First-principles data

Crystal	Symmetry	Functional	Result
LiYS2	Pmmn	r2SCAN+rVV10	formation energy -2.12 eV/atom
rhombohedral Ca3V5O12	R-3c, No. 167	PET-OMat corrected by r2SCAN+U, by classical dynamics	activation energy of oxygen self-diffusion with 2% vacancies on the oxygen sublattice from molecular dynamics with a DFT-corrected interatomic potential 0.32 eV; log10 of the O tracer diffusion coefficient (or its upper bound) at 1200 K with 2% O vacancies, from MD with a DFT-corrected potential -7.19 cm²/s; log₁₀ σ_O (ionic, 1200 K, 2% of O sites vacant, value or upper limit) -1.51 log₁₀ of S/cm